compound; space group; system; theory; remark; formation enthalpy [eV]
SnSiGe2; P3m1; neutral vacancy on the germanium sublattice (VGe) (next to 1 Si and 3 Sn), supercell size: 32 atoms, reference: pure elements; MACE-MPA-0 (machine-learned potential); -; 0.8
MgZnO2; P-42_1m; neutral vacancy on the oxygen sublattice (VO) (next to 3 Mg and 1 Zn), supercell size: 32 atoms, reference: pure elements; PBEsol; -; 5.3
Sc6NiZn5; Cmmm; neutral vacancy on the scandium sublattice (VSc) (next to 1 Ni, 6 Sc and 7 Zn), supercell size: 36 atoms, reference: pure elements; HSE06; doubtful: it includes the strain energy of another functional's geometry; 2.3
InGa4BP6; P3m1; neutral antisite phosphorus on the gallium sublattice (PGa) (site 3 of 4), supercell size: 48 atoms, reference: pure elements; r2SCAN; -; 3.1
NbMo3SSe7; P3m1; neutral copper interstitial (Cu_i), supercell size: 36 atoms, reference: pure elements; rev-vdW-DF2; doubtful: it includes the strain energy of another functional's geometry; 0.6
Zn8SSe7; P3m1; neutral vacancy on the zinc sublattice (VZn) (site 1 of 8), supercell size: 48 atoms, reference: pure elements; r2SCAN+D3(BJ)-ATM; doubtful: it includes the strain energy of another functional's geometry; 3.8
Pd2AgCuIn; R3m; neutral antisite silver on the indium sublattice (AgIn), supercell size: 35 atoms, reference: pure elements; PET-OMAD-S (machine-learned potential); -; -0.3
PdCu2Se4; Imma; neutral vacancy on the palladium sublattice (VPd), supercell size: 28 atoms, reference: pure elements; r2SCAN+SOC; doubtful: it includes the strain energy of another functional's geometry; 2.4
BaRhPt2Ga4; R-3m; neutral vacancy on the gallium sublattice (VGa) (13-fold site), supercell size: 32 atoms, reference: pure elements; PET-OMAD-S (machine-learned potential); -; 1.4
LaZrTaN3; P21/m; neutral La vacancy, 24-atom cell, from the pure elements; vdW-DF-cx; doubtful: it includes the strain energy of another functional's geometry; 4.5
SrAu2AgZn2; P-3m1; neutral Au interstitial, 36-atom cell, from the pure elements; PET-OMat-S (machine-learned potential); -; 0.5
Re3SnS4Te4; R3m; neutral S vacancy (next to 2 Re), 24-atom cell, from the pure elements; PBEsol; -; 2.6
SrCaPd4In2; P-6m2; neutral vacancy on the indium sublattice (VIn), supercell size: 32 atoms, reference: pure elements; r2SCAN; -; 2.4
Hf2SnS4Se2; Cm; neutral selenium self-interstitial (Se_i), supercell size: 27 atoms, reference: pure elements; HSE06+D3(BJ); doubtful: it includes the strain energy of another functional's geometry; 1.1
Cd6ZnS7; I-4m2; neutral vacancy on the sulfur sublattice (VS) (site 1 of 4), supercell size: 28 atoms, reference: pure elements; optB88-vdW; -; 2.7
Sr5Ca2; C2/m; neutral vacancy on the strontium sublattice (VSr) (site 3 of 3), in the calcium-rich limit, using a cell of 28 atoms; HSE06; doubtful: it includes the strain energy of another functional's geometry; 1.1